| formula | symmetry | theory | remark | result |
|---|---|---|---|---|
| orthorhombic NiCoMnV | Pmmm | r2SCAN meta-GGA | doubtful: it relaxed to a cell whose proportions differ from the given one's by over 8% | DOS near EF (about ±0.2 eV) 0.571 states/eV per atom; ⟨vF⟩ 3.236 10⁵ m/s; spin polarization P close to the Fermi level -82.76 %; maximum spin magnetic moment on a single atom 3.262 μB; orbital magnetic moment μL of the most magnetic species 0.015 μB |
| rhombohedral Pd₃Pt₅ | R3̄m | SevenNet-0 (machine-learned potential) | without LO-TO splitting | highest phonon wavenumber at q = 0 (without LO–TO splitting) 170 cm⁻¹ |